DFT results

Crystal & Symmetry & Case & Theory & Remark & Surface energy [J/m2] \\
\hline
Al1 La1 Zn3(100) surface & I4mm & 8.6 Å thick film & r2SCAN & - & 1.24 \\
H6 Pt1 Rb2(110) surface & Fm-3m & 8.9 Å thick film & sX-LDA & doubtful: it includes the strain energy of another functional's geometry & 0.24 \\
SrNi4In2 & I4/mcm & (100) surface, 7.8 Å film & HSE06 & doubtful: it includes the strain energy of another functional's geometry & 1.14 \\
rock-salt ZnO(110) surface & - & 9.1 Å thick film & PBEsol+U & doubtful: it includes the strain energy of another functional's geometry & 1.66 \\
ordered SrMg0.5Zn0.5Bi2(100) surface & I-4m2 & 6.8 Å thick film & PBEsol & - & 0.68 \\
Sc3 Zr1(110) surface & P4/mmm & 6.8 Å thick film & r²SCAN+SOC & doubtful: it includes the strain energy of another functional's geometry & 1.31 \\
Ni1 Pt1 Sb4(110) surface & P2/m & 12.6 Å thick film & r²SCAN+rVV10 & - & 0.88 \\
Ni8 Pt1(100) surface & I4/mmm & 11.2 Å thick film & MEAM (force field) & - & 1.88 \\
CaBe2Ge2-type CeNi2As2(100) surface & - & 4.2 Å thick film & HSE06 & doubtful: it includes the strain energy of another functional's geometry & 0.95 \\
Ga4Al2AsSb5 & C2 & (100) surface, 6.4 Å film & HSE06 & - & 0.63 \\
Ag1 Pd4(001) surface & Immm & 13.8 Å thick film & r2SCAN & - & 1.82 \\
Co1 Ni4 Pd1(11-20) surface & P3m1 & 7.6 Å thick film & HSE06 & doubtful: it includes the strain energy of another functional's geometry & 1.39 \\
BaMgAu2Al2 & P-3m1 & (11-20) surface, 9.0 Å film & HSE06 & doubtful: it includes the strain energy of another functional's geometry & 0.83 \\
N2 Ti1 Zr2(010) surface & C2/m & 6.9 Å thick film & PBEsol & - & 1.78 \\
Br1 Cl5 Cs2 Ge1(100) surface & I4mm & 3.7 Å thick film & MACE-MPA-0 (machine-learned potential) & - & 0.11 \\
Ge1 Ir1 Y1(010) surface & Pnma & 8.5 Å thick film & rev-vdW-DF2 & doubtful: it includes the strain energy of another functional's geometry & 1.67 \\
Ca4 Ir1(001) surface & I4_1/amd & 6.1 Å thick film & vdW-DF & doubtful: it includes the strain energy of another functional's geometry & 0.70 \\
YInSe3 & P21/m & (100) surface, 7.0 Å film & r2SCAN & - & 0.21 \\
Po3 Ra2 Sr1(10-10) surface & P-3m1 & 8.7 Å thick film & PET-MAD-S 1.6 (machine-learned potential) & - & 0.56 \\
C2 Si1 Ta1(010) surface & Cm & 6.5 Å thick film & PBEsol & - & 2.11 \\
Hf1 O4 V1(001) surface & Pmmm & 10.0 Å thick film & HSE06 & doubtful: it includes the strain energy of another functional's geometry & 0.73 \\
ordered AlP0.75As0.25(11-20) surface & P3m1 & 9.7 Å thick film & MS-PBEl & doubtful: it includes the strain energy of another functional's geometry & 0.79 \\
Co2Ni2Cu & P-3m1 & (10-10) surface, 6.4 Å film & HSE06 & doubtful: it includes the strain energy of another functional's geometry & 1.79 \\
TiAl12 & Im-3 & (001) surface, 11.4 Å film & r2SCAN & - & 1.05 \\
CdHg2ZnS4 & I-42m & (100) surface, 11.5 Å film & PBEsol & - & 0.70 \\
Cu2 In1 Pd8(100) surface & C2/m & 13.2 Å thick film & PET-OMat-S (machine-learned potential) & - & 1.52 \\
Al1 Ga1 Hf1(100) surface & P4/nmm & 9.6 Å thick film & LDA & - & 1.94 \\
Na1 O4 S1(001) surface & P-1 & 17.3 Å thick film & SOGGA & doubtful: it includes the strain energy of another functional's geometry & 0.21 \\
BaNiSi & Cmce & (001) surface, 11.3 Å film & MACE-MPA-0 (machine-learned potential) & - & 0.96 \\
Co1 Sn1 U1(10-10) surface & P-62m & 12.0 Å thick film & r2SCAN & doubtful: it includes the strain energy of another functional's geometry & 1.39 \\
Ba2Pb & Pnma & (001) surface, 5.3 Å film & SG4 & doubtful: it includes the strain energy of another functional's geometry & 0.49 \\
Au1 Pd2 Zr2(001) surface & Cmcm & 9.7 Å thick film & BEEF-vdW & doubtful: it includes the strain energy of another functional's geometry & 1.45 \\